Q: What does DFT (PBEsol) give for a pair of C40-VSi2(0001) leads joined through 7 × 10¹⁴ atoms cm⁻² of oxygen (bottom-up layer sequence, 0° between close-packed rows) (remark: the same calculation in r2SCAN missed its lab check; an idealized interface; the parted faces rebuild; a lower structure may exist)?
A: The W_sep (weakest cleavage plane) is 2.30 J m⁻².

Task: estimate the DFT (r2SCAN) result for the Σ5 (110)/(7-10)[001] asymmetric tilt grain boundary in bcc Fe (remark: not checked against measurements; r2SCAN probably overstates its magnetism).
Answer: separation energy 3.48 J m⁻²

Task: estimate the RPBE result for the Σ3 (110) twist grain boundary in fcc Au (remark: not checked against measurements).
Answer: separation energy 0.94 J m⁻²

Task: estimate the DFT (PBEsol) result for the (41-53) twin boundary in WC-type TaN (remark: not checked against measurements; a lower structure may exist; the cut leaves faces that lie above the crystal's plain ones).
Answer: separation energy 4.20 J m⁻²

Q: What does hybrid DFT (HSE06) give for the Σ9 (771)/(-5-57)[1-10] asymmetric tilt grain boundary in rock-salt MgO (remark: not checked against measurements)?
A: The separation energy is 2.52 J m⁻².

Q: What does DFT (PBEsol) give for hcp-Ti symmetric tilt GB, GB plane (20-25), tilt axis [1-210] (remark: not checked against measurements; may depend on the cell's size)?
A: The separation energy is 3.82 J m⁻².

Task: estimate the DFT (PBEsol) result for hcp-Zr symmetric tilt GB, GB plane (10-16), tilt axis [1-210] (remark: not checked against measurements).
Answer: separation energy 3.11 J m⁻²